r²SCAN+rVV10 run on Ca3Rh in Cmcm finished: formation energy from the elements = -0.27 eV atom⁻¹
DFT-r2SCAN run on CaZn2.5Pt2.5 in P6/mmm, random alloy finished: formation energy from the elements = -0.69 eV atom⁻¹
r²SCAN+U run on nickel(II) niobate in Pbcn finished: formation energy from the elements = -2.65 eV atom⁻¹
DFT-r2SCAN run on SmMo6S8 in R-3 finished: formation energy from the elements = -1.08 eV atom⁻¹
r²SCAN+rVV10 run on ZnMn2Te4 in Fd-3m finished: formation energy from the elements = -0.45 eV atom⁻¹
r²SCAN+U run on CaV0.25Fe0.75O3 in Pnma, random substitutional alloy finished: formation energy from the elements = -2.46 eV atom⁻¹
r²SCAN+rVV10 run on GdBr2Cl in C2/m finished: formation energy from the elements = -2.26 eV atom⁻¹
DFT-r2SCAN run on chalcopyrite cadmium silicon diarsenide finished: formation energy from the elements = -0.20 eV atom⁻¹; vs experiment: formation enthalpy = -74.5 kJ/mol